Compound & Space group & Method & Theoretical gravimetric H$_2$ release capacity [%] \\
\hline
NaZnH3 & Pbcm & r²SCAN & 3.31 \\